Simulation summary

a-InGaZnO4 (cooling rate 270 K/ps), O atom (bonded to 1 Ga and 2 Zn; to 1 Ga and 3 Zn without the defect; 3.12 Å from the defect) at an O vacancy holding one H (charge -1; as H on metal; the missing O was bonded to 2 In and 1 Ga; nearest metals Zn at 1.5 Å, In at 1.9 Å, Zn at 2.1 Å, Zn at 2.6 Å and Ga at 3.0 Å) | r2SCAN (remark: such values missed their lab check; a learned potential made the glass; metals trap two of the electrons, and in HSE06 such forms are almost never as stable as charge +1; includes a lasting rearrangement of the glass; the sign means little, as η is near 1) | ¹⁷O NMR quadrupolar coupling parameter C_Q: -3.66 MHz | quadrupolar asymmetry parameter ηQ: 1